the gas-phase dissociative ionization e⁻ + Co(CF3)(CO)4 → Co(CF3)(CO)3 + CO⁺ + 2 e⁻ was studied in ωB97M-V//ωB97X-D3(BJ) (remark: not checked against measurements; a ground state's spin is unsure), where its 0 K thermochemical threshold energy equals 15.41 eV. Within ωB97M-V//ωB97X-D3(BJ), the gas-phase dissociative electron attachment e⁻ + Mg(EtCp)(NH2) → Mg(EtCp) + NH2⁻ (remark: not checked against measurements) is found to have a 0 K thermochemical threshold energy of 3.01 eV. the gas-phase dissociative electron attachment e⁻ + GaBr3(NHMe2) → GaBr3⁻ + HNMe2 was studied in CCSD(T)//ωB97X-D3(BJ) (remark: not checked against measurements), where its 0 K thermochemical threshold energy equals -0.36 eV. the gas-phase dissociative electron attachment e⁻ + VH(NHMe)3 → V(NHMe)3⁻ + H was studied in B2GP-PLYP-D3(BJ)//ωB97X-D3(BJ) (remark: not checked against measurements), where its 0 K thermochemical threshold energy equals 2.21 eV. the gas-phase dissociative electron attachment e⁻ + SnMe3(OMe) → SnMe3⁻ + OCH3 was studied in CCSD(T)//ωB97X-D3(BJ) (remark: not checked against measurements), where its 0 K thermochemical threshold energy equals 2.00 eV. the gas-phase dissociative electron attachment e⁻ + Hf(OMe)3(OSiMe3) → Hf(OMe)2(OSiMe3)⁻ + OCH3 was studied in PBE0-D3(BJ)//ωB97X-D3(BJ) (remark: not checked against measurements), where its 0 K thermochemical threshold energy equals 4.56 eV. Within ωB97M-V//ωB97X-D3(BJ), the gas-phase ion-pair formation e⁻ + Te(NH2)(OtBu) → Te(OtBu)⁺ + NH2⁻ + e⁻ (remark: not checked against measurements) is found to have a 0 K thermochemical threshold energy of 9.68 eV. the gas-phase dissociative electron attachment e⁻ + HfCl3(NH3) → HfCl2(NH3)⁻ (as loosely held pieces) + Cl was studied in B2GP-PLYP-D3(BJ)//ωB97X-D3(BJ) (remark: not checked against measurements), where its 0 K thermochemical threshold energy equals 4.70 eV. Within r2SCAN-D4//ωB97X-D3(BJ), the gas-phase dissociative ionization e⁻ + Hf(SiH3)(NMe2)3 → Hf(SiH3)(NMe2)2⁺ + NMe2 + 2 e⁻ (remark: not checked against measurements) is found to have a 0 K thermochemical threshold energy of 9.89 eV. the gas-phase ion-pair formation e⁻ + 1,2,4,5-C6H2F4 → C6H2F3⁺ (SMILES Fc1[c]cc(F)c(F)c1) + F⁻ + e⁻ (parent molecule: 1,2,4,5-tetrafluorobenzene) was studied in CCSD(T)//ωB97X-D3(BJ) (remark: not checked against measurements), where its 0 K thermochemical threshold energy equals 11.32 eV. Within ωB97M-V//ωB97X-D3(BJ), the gas-phase ion-pair formation e⁻ + BH2(NMe2) → BH2⁻ + NMe2⁺ (rearranged) + e⁻ (remark: not checked against measurements; a ground state's spin is unsure) is found to have a 0 K thermochemical threshold energy of 11.18 eV. the gas-phase ion-pair formation e⁻ + GaMe2(NMe3) → GaMe(NMe3)⁺ + CH3⁻ + e⁻ was studied in CCSD(T)//ωB97X-D3(BJ) (remark: not checked against measurements), where its 0 K thermochemical threshold energy equals 8.06 eV. the gas-phase dissociative ionization e⁻ + IrCp(PH3) → Ir(PH3) + Cp⁺ + 2 e⁻ was studied in CCSD(T)//ωB97X-D3(BJ) (remark: not checked against measurements), where its 0 K thermochemical threshold energy equals 11.65 eV. Within ωB97M-V//ωB97X-D3(BJ), the gas-phase dissociative electron attachment e⁻ + WHEt5 → WEt5 + H⁻ (remark: not checked against measurements) is found to have a 0 K thermochemical threshold energy of 1.37 eV. Within CCSD(T)//ωB97X-D3(BJ), the gas-phase ion-pair formation e⁻ + PhNMe2 → C8H10N⁺ (SMILES [CH2]N(C)c1ccccc1) + H⁻ + e⁻ (parent molecule: N,N-dimethylaniline) (remark: not checked against measurements) is found to have a 0 K thermochemical threshold energy of 8.65 eV. the electron-induced heterolysis Co(CF$_3$)(CO)$_3$ → Co(CO)$_3$⁺ + CF$_3$⁻ in the gas phase was studied in PBE0-D3(BJ)//ωB97X-D3(BJ) (remark: not checked against measurements; a ground state's spin is unsure), where its 0 K thermochemical threshold energy equals 7.52 eV. the gas-phase dissociative electron attachment e⁻ + AcOtBu → CH3C(O)OC(CH3)2 + CH3⁻ (parent molecule: tert-butyl acetate) was studied in CCSD(T)//ωB97X-D3(BJ) (remark: not checked against measurements), where its 0 K thermochemical threshold energy equals 3.72 eV. Within CCSD(T)//ωB97X-D3(BJ), the gas-phase ion-pair formation e⁻ + Ru(MeCp)(NH2) → Ru(MeCp)⁺ + NH2⁻ + e⁻ (remark: not checked against measurements; some of this molecule's thresholds have a large triples correction) is found to have a 0 K thermochemical threshold energy of 8.93 eV. the gas-phase dissociative ionization e⁻ + GaCl2(hmds) → GaCl2 + hmds⁺ (rearranged) + 2 e⁻ (hmds: bis(trimethylsilyl)amido) was studied in B2GP-PLYP-D3(BJ)//ωB97X-D3(BJ) (remark: not checked against measurements), where its 0 K thermochemical threshold energy equals 9.66 eV. the gas-phase dissociative ionization e⁻ + WCl5(OH) → WCl4(OH)⁺ + Cl + 2 e⁻ was studied in CCSD(T)//ωB97X-D3(BJ) (remark: not checked against measurements; some of this molecule's thresholds have a large triples correction), where its 0 K thermochemical threshold energy equals 10.44 eV. the gas-phase ion-pair formation e⁻ + Co(CF3)(CO)4 → Co(CF3)(CO)3⁻ + CO⁺ + e⁻ was studied in ωB97M-V//ωB97X-D3(BJ) (remark: not checked against measurements; the double hybrid and the other functionals disagree), where its 0 K thermochemical threshold energy equals 13.25 eV. the gas-phase dissociative electron attachment e⁻ + ScCl2(OSiMe3) → ScCl2⁻ + OSiMe3 was studied in PBE0-D3(BJ)//ωB97X-D3(BJ) (remark: not checked against measurements), where its 0 K thermochemical threshold energy equals 4.26 eV. Within CCSD(T)//ωB97X-D3(BJ), the gas-phase dissociative electron attachment e⁻ + AsMe2(SiMe3) → AsMe(SiMe3) + CH3⁻ (remark: not checked against measurements) is found to have a 0 K thermochemical threshold energy of 2.62 eV. Within r2SCAN-D4//ωB97X-D3(BJ), the gas-phase ion-pair formation e⁻ + GaMe3(py) → GaMe3⁻ + pyridine⁺ + e⁻ (py: pyridine) (remark: not checked against measurements) is found to have a 0 K thermochemical threshold energy of 9.68 eV. the gas-phase DI process e⁻ + Cr(C$_6$H$_6$)(CO)$_2$ → 2e⁻ + Cr(C$_6$H$_6$)(CO)⁺ + CO was studied in ωB97M-V//ωB97X-D3(BJ) (remark: not checked against measurements; a ground state's spin is unsure), where its 0 K thermochemical threshold energy equals 6.40 eV. Within CCSD(T)//ωB97X-D3(BJ), gas-phase negative ion formation via e⁻ + TiF$_4$(PH$_3$) → TiF$_3$(PH$_3$)⁻ + F (remark: not checked against measurements; some of this molecule's thresholds have a large triples correction) is found to have a 0 K thermochemical threshold energy of 4.96 eV. the gas-phase dissociative ionization e⁻ + NbF4(NEtMe) → NbF4⁺ + NEtMe + 2 e⁻ was studied in ωB97M-V//ωB97X-D3(BJ) (remark: not checked against measurements), where its 0 K thermochemical threshold energy equals 11.23 eV. the gas-phase dissociative electron attachment e⁻ + Zr(SiMe3)(OMe)3 → Zr(OMe)3 + SiMe3⁻ was studied in PBE0-D3(BJ)//ωB97X-D3(BJ) (remark: not checked against measurements), where its 0 K thermochemical threshold energy equals 1.74 eV. Within r2SCAN-D4//ωB97X-D3(BJ), the gas-phase dissociative ionization e⁻ + Ru(acac)2(cod) → Ru(acac)(cod) + acac⁺ (rearranged) + 2 e⁻ (acac: acetylacetonato, cod: 1,5-cyclooctadiene) (remark: not checked against measurements) is found to have a 0 K thermochemical threshold energy of 11.40 eV. Within B2GP-PLYP-D3(BJ)//ωB97X-D3(BJ), the gas-phase dissociative ionization e⁻ + Ti(CH2tBu)Cl3 → TiCl3⁺ + CH2tBu + 2 e⁻ (remark: not checked against measurements) is found to have a 0 K thermochemical threshold energy of 11.07 eV. Within CCSD(T)//ωB97X-D3(BJ), the gas-phase dissociative electron attachment e⁻ + CuCp(C2H4) → CuCp⁻ + C2H4 (remark: not checked against measurements; a structure keeps a stray imaginary mode) is found to have a 0 K thermochemical threshold energy of 1.15 eV. the gas-phase dissociative electron attachment e⁻ + InMe(Me-amd) → InMe⁻ + Me-amd (Me-amd: N,N'-dimethylacetamidinato) was studied in CCSD(T)//ωB97X-D3(BJ) (remark: not checked against measurements), where its 0 K thermochemical threshold energy equals 1.83 eV.